{"formula": "bare Ir(111) substrate", "case": "ordered monolayer of the alcohol C8H18O (R-OH → RO* + ½ H2, R = octyl), 5.24 molecules per nm², 1 per cell", "xc": "rev-vdW-DF2", "remark": "this kind of calculation missed its lab check; such tilts were far too large", "tilt of the tails from the surface normal [degrees]": 31}